Calculated properties

* cubic CeMgF₆ [Fm3̄m, cubic]: DFT (PBE) magnetic moment 0.00 μB/atom
* monoclinic AgCu(NO₂)₂ [C2/m, monoclinic]: DFT (r2SCAN) magnetic moment 0.00 μB/atom
* GePOBr7 [R3]: r2SCAN+D4 magnetic moment 0.00 μB/atom
* trigonal NaCuNiF₆ [P312, trigonal]: r2SCAN+U (remark: the magnetic order is undecided) magnetic moment 0.44 μB/atom
* LaNiAm2O6 [P2/m]: DFT (r2SCAN) magnetic moment 1.10 μB/atom
* CrRh2O4 [I41/amd]: r2SCAN+U magnetic moment 0.00 μB/atom
* tetragonal TiNb₂Os₃ [P4/mmm, tetragonal]: DFT (r2SCAN) magnetic moment 0.00 μB/atom
* hexagonal BaPd₃Sn₂ [P6mm, hexagonal]: DFT (r2SCAN) magnetic moment 0.00 μB/atom
* orthorhombic Fe₃CoP₂ [Pmc2₁, orthorhombic]: DFT (PBE) magnetic moment 0.65 μB/atom
* orthorhombic ThCo₂B₆ [Immm, orthorhombic]: DFT (r2SCAN) magnetic moment 0.13 μB/atom
* orthorhombic Fe₃Cr₃O₈ [Pmma, orthorhombic]: r2SCAN+U magnetic moment 0.43 μB/atom
* CrPd3Zn2 [P4/mmm]: DFT (PBE) magnetic moment 0.00 μB/atom
* OsO2F [P212121]: r2SCAN+rVV10 magnetic moment 0.00 μB/atom
* rhombohedral RbThSbSe [R3m, rhombohedral]: r2SCAN+rVV10 magnetic moment 0.00 μB/atom
* orthorhombic Mn₃AsS₂ [Cmcm, orthorhombic]: DFT (r2SCAN) magnetic moment 0.00 μB/atom
* 4H-CdI₂: optB86b-vdW magnetic moment 0.00 μB/atom
* tetragonal KAlF₄ [P4/mbm, tetragonal]: r2SCAN+rVV10 magnetic moment 0.00 μB/atom
* hexagonal Zr₆FeIn₂ [P6̄2m, hexagonal]: DFT (PBE) magnetic moment 0.00 μB/atom
* LiI [P63mc]: r2SCAN+rVV10 magnetic moment 0.00 μB/atom
* triclinic Si₂H₆BrCl [P1̄, triclinic]: r2SCAN+D4 magnetic moment 0.00 μB/atom
* TlTaSBr4 [C2]: vdW-DF-cx magnetic moment 0.00 μB/atom
* tetragonal ThNCl [P4/nmm, tetragonal]: r2SCAN+rVV10 magnetic moment 0.00 μB/atom
* orthorhombic NiCoVSe₄ [Imma, orthorhombic]: DFT (r2SCAN) magnetic moment 0.02 μB/atom
* EuBeF4 [Cmcm]: DFT (PBE) magnetic moment 1.17 μB/atom
* monoclinic BiO(IO₃) [P2₁, monoclinic]: hybrid DFT (HSE06) magnetic moment 0.00 μB/atom
* orthorhombic Ag₂PbGeS₄ [Pmn2₁, orthorhombic]: DFT (r2SCAN) magnetic moment 0.00 μB/atom
* cubic MgNiAl₂ [Fm3̄m, cubic]: DFT (PBE) magnetic moment 0.00 μB/atom
* orthorhombic VCrB [Cmcm, orthorhombic]: DFT (PBE) magnetic moment 0.00 μB/atom
* tetragonal MgVGe [I4/mmm, tetragonal]: DFT (r2SCAN) magnetic moment 0.00 μB/atom
* NaTlSe2 [I-42d]: r2SCAN+rVV10 magnetic moment 0.00 μB/atom
* hexagonal Zr₅NiSn₃ [P6₃/mcm, hexagonal]: DFT (r2SCAN) magnetic moment 0.00 μB/atom
* tetragonal BaGa₂Se₄ [I4̄, tetragonal]: r2SCAN+rVV10 magnetic moment 0.00 μB/atom